DFT results

We ran r²SCAN on cesium sodium yttrium hydride (Cs₂NaYH₆) (space group Fm3̄m) and found that its formation energy is -0.4 eV/atom.

We ran r2SCAN+rVV10 on actinium antimonide (AcSb₂) (space group Cmce) and found that its magnetic moment is 0.0 μB/atom.

When Zr₂N₂Se (space group P3̄m1) is calculated with QSGW with the vertex, the band gap by QSGW with the vertex is 1.48 eV and the least direct gap by QSGW with the vertex is 2.72 eV.

When CuTa2S6 (space group C2/m) is calculated with rev-vdW-DF2, the formation energy is -0.8 eV/atom.

We ran r²SCAN on Th₂AsN₂ (space group C2/m) and found that its volume is 22 Å³/atom.

We ran r²SCAN on rubidium manganese oxide (RbMnO₂) (space group P6̄2c) (remark: the magnetic order is undecided) and found that its largest atomic moment is 3.20 μB, its magnetisation is 0.54 T and its size of the spin polarisation at Fermi level is 100 %.

We ran the free ion's multiplets on YbOBr (space group Pmmn) and found that its free f ion's effective moment at 300 K is 4.5 μB.

When quadruple perovskite LaCu₃Fe₄O₁₂ is calculated with PBE+U, the magnetic moment is 0.0 μB/atom.

We ran r²SCAN on LiAl(SO₄)₂ (space group C2/m) and found that its formation energy is -2.0 eV/atom.

When the La-Ir-Sn compound LaIrSn (space group P6̄2m) is calculated with r²SCAN, the density is 10.80 g/cm³, the energy above competing phases is -72 meV/atom, the cohesive energy is 5.66 eV/atom and the states at Fermi level is 0.70 per eV per atom.

When cesium potassium bismuth arsenide (Cs₃K₃BiAs) (space group P6̄m2) is calculated with PBE, the volume is 50 Å³/atom.

When sodium praseodymium technetium oxide (NaPrTc₂O₆) (space group R32) is calculated with r²SCAN (remark: 4f moments left out), the magnetic moment is 0.0 μB/atom.

When lithium samarium oxide (LiSmO₂) (space group P2₁/c) is calculated with r²SCAN, the volume is 12 Å³/atom.

We ran r2SCAN+rVV10 on CsAuClF₂ (space group I4/mmm) and found that its volume is 25 Å³/atom.

We ran r²SCAN on yttrium platinum arsenide (YPtAs) (space group P6₃/mmc) and found that its density is 9.84 g/cm³, its energy above competing phases is -28 meV/atom, its cohesive energy is 5.60 eV/atom and its states at Fermi level is 0.23 per eV per atom.

When the Li-La-Al compound LiLa₂Al₃ (space group P6₃/mmc) is calculated with r²SCAN, the density is 4.43 g/cm³, the energy above competing phases is 13 meV/atom, the cohesive energy is 3.78 eV/atom and the states at Fermi level is 0.61 per eV per atom.

We ran HSE06 on vanadium oxide (VO) (space group C2/m) and found that its computed band gap is 3.3 eV.

When BaCdOS (space group P6₃mc) is calculated with DD-r2SCANH with spin-orbit coupling, the computed band gap is 3.8 eV.

We ran r2SCAN+U on lithium manganese fluoride (LiMn₂F₅) (space group I4₁/amd) and found that its formation energy is -2.9 eV/atom.

We ran r²SCAN on strontium tantalum oxide (SrTa₂O₆) (space group P3̄1m) and found that its bulk modulus is 105 GPa.

We ran r²SCAN on lithium mercury rhenium oxide (LiHgReO₄) (space group F4̄3m) and found that its formation energy is -1.7 eV/atom.

We ran r²SCAN on the Ti-Nb-Hg-Sn compound Ti₄Nb₂HgSn (space group Pmmm) and found that its magnetic moment is 0.0 μB/atom.

We ran r²SCAN on YbHCl (space group P4/nmm) and found that its density is 7.18 g/cm³, its energy above competing phases is -28 meV/atom and its cohesive energy is 3.58 eV/atom. As measured, it has a density of 6.875 g/cm³ (PbFCl type (matlockite), single crystal, X-ray density, single-crystal X-ray diffraction).

When Li₈Sb₂O₉ (space group P1̄) is calculated with r²SCAN, the formation energy is -2.0 eV/atom.

When YCuOSe (space group P4/nmm) is calculated with r2SCAN+rVV10, the magnetic moment is 0.0 μB/atom.

We ran HSEsol on yttrium tin telluride (Y₂SnTe₃) (space group P4̄m2) and found that its volume is 27 Å³/atom.

When thallium indium thorium fluoride (TlInThF₆) (space group P6̄) is calculated with HSE06, the volume is 18 Å³/atom.

When SrBeGe₂S₆ (space group P1) is calculated with HSE06, the computed band gap is 3.5 eV.

When mercury beryllium telluride (Hg₃BeTe₄) (space group P4̄3m) is calculated with HSE06, the computed least direct gap is 0.88 eV, the density is 7.37 g/cm³ and the energy above competing phases is 34 meV/atom.

We ran r2SCAN+rVV10 on rubidium manganese zinc arsenide (RbMn₂Zn₂As₃) (space group R3̄m) and found that its formation energy is -0.5 eV/atom.

We ran r2SCAN+rVV10 on NaTl₄O₂I (space group C2/c) and found that its formation energy is -0.8 eV/atom.

We ran HSE06 on silver indium tin sulfide (AgInSn₂S₆) (space group C2/m) and found that its computed band gap is 2.1 eV.